Compound & Symmetry & Functional & E$_{f}$ [eV per atom] \\
\hline
La2Rh3CuP4 & P-4m2 & DFT (r2SCAN) & -1.13 \\
ZrRuAl & Cmcm, #63 & DFT (r2SCAN) & -0.68 \\
HfTiAu & P4/nmm, #129 & DFT (r2SCAN) & -0.38 \\
AgZn$_{5}$Al$_{4}$ & C2/m, #12 & DFT (r2SCAN) & 0.03 \\